DFT results

r2SCAN + T-matrix predicts that an interstitial hydrogen atom in zinc-blende AlAs (No. 216) (q = +1) (remark: not checked against measurements; the defect's scattering is probably a little low; a charged defect's resonance can depend on the cell's size; rough, as an atom is too loosely held to be harmonic) has a lowest resonance frequency in phonon scattering from the phase shifts, including broad resonances of 1.9 THz. r2SCAN + T-matrix gives substitutional fluorine on the carbon site in 4H-SiC (No. 186) (4H, h-site C, charge state 0, 1 unpaired electron(s), F off-site) (remark: not checked against measurements; leaves out scattering by the defect's spin or reorientation; rough, as a distortion around the defect is nearly unstable) a lowest resonance frequency in phonon scattering from the phase shifts, including broad resonances of 3.8 THz. PBEsol (partly with r2SCAN force constants) + T-matrix gives an interstitial magnesium atom in zinc-blende Ge₀.₅Si₀.₅ (ordered cell, defect charge +2) (remark: not checked against measurements; the real, disordered material conducts heat much less well) a lowest resonance frequency in phonon scattering from the phase shifts, including broad resonances of 4.4 THz. PBEsol (partly with r2SCAN force constants) + T-matrix predicts that W on In's site in bixbyite In2O3 (Ia-3) (C2-symmetric In site, charge +3) (remark: not checked against measurements; the defect's scattering is probably a little low; a charged defect's resonance can depend on the cell's size) has a lowest resonance frequency in phonon scattering from the phase shifts, including broad resonances of 2.7 THz. PBEsol (partly with r2SCAN force constants) + T-matrix predicts that substitutional yttrium on the aluminum site in wurtzite AlN (No. 186) (neutral charge state) (remark: not checked against measurements) has a lowest resonance frequency in phonon scattering from the phase shifts, including broad resonances of 3.6 THz. PBEsol (partly with r2SCAN force constants) + T-matrix gives substitutional gallium on the boron site in zinc-blende BP (No. 216) (neutral charge state) (remark: not checked against measurements) a lowest resonance frequency in phonon scattering from the phase shifts, including broad resonances of 4.6 THz. r2SCAN + T-matrix gives an interstitial arsenic atom in diamond-cubic Ge (No. 227) (q = -1) (remark: not checked against measurements; rough, as an atom is too loosely held to be harmonic) a lowest resonance frequency in phonon scattering from the phase shifts, including broad resonances of 1.2 THz. HSE06 (partly with r2SCAN force constants) + T-matrix predicts that interstitial B in wurtzite GaN (P63mc) (charge +1) (remark: not checked against measurements; the defect's scattering is probably a little low; a charged defect's resonance can depend on the cell's size) has a lowest resonance frequency in phonon scattering from the phase shifts, including broad resonances of 4.1 THz. r2SCAN + T-matrix predicts that substitutional lithium on the indium site in zinc-blende InP (No. 216) (q = -2) (remark: not checked against measurements; the defect's scattering is probably a little low; a charged defect's resonance can depend on the cell's size; the change in the bonds probably reaches beyond the atoms calculated) has a lowest resonance frequency in phonon scattering from the phase shifts, including broad resonances of 3.0 THz. PBEsol (partly with r2SCAN force constants) + T-matrix predicts that substitutional tin on the zinc site in ZnInGaO₄ (No. 160) (ordered cell, defect charge +2) (remark: not checked against measurements; the defect's scattering is probably a little low; a charged defect's resonance can depend on the cell's size; the real, disordered material conducts heat much less well) has a lowest resonance frequency in phonon scattering from the phase shifts, including broad resonances of 4.9 THz. HSE06 (partly with r2SCAN force constants) + T-matrix predicts that a substitutional chromium impurity in diamond (C) (q = -1, 1 unpaired spin) (remark: not checked against measurements; leaves out scattering by the defect's spin or reorientation; rough, as its electronic state depends on the k-points) has a lowest resonance frequency in phonon scattering from the phase shifts, including broad resonances of 7.4 THz. r2SCAN + T-matrix predicts that interstitial Co in α-Al2O3 (R-3c) (charge +1, 2 unpaired electrons) (remark: not checked against measurements; the defect's scattering is probably a little low; a charged defect's resonance can depend on the cell's size; leaves out scattering by the defect's spin or reorientation) has a lowest resonance frequency in phonon scattering from the phase shifts, including broad resonances of 5.3 THz.